Ag_i in amorphous TaC, largest-void insertion with ionic relaxation, mean of the per-site values by PBEsol on r²SCAN geometries (remark: the same calculation in r2SCAN missed its lab check; a learned potential made the glass; other atoms move most in some hops; an estimate, as the glass settled further at some sites; the glass settled further at some sites; some hops don't start from their lowest state; single hops understate the barrier to diffusion) => solution energy at the easiest hop's saddle (against bulk Ag) 2.31 eV
Nb_i in amorphous Ti₃₇Al₂₇C₃₆, largest-void insertion with ionic relaxation, mean of the per-site values by PBEsol on r²SCAN geometries (remark: the same calculation in r2SCAN missed its lab check; a learned potential made the glass; an estimate, as the glass settled further at some sites; other atoms move most in some hops; single hops understate the barrier to diffusion) => solution energy at the easiest hop's saddle (against bulk Nb) 1.26 eV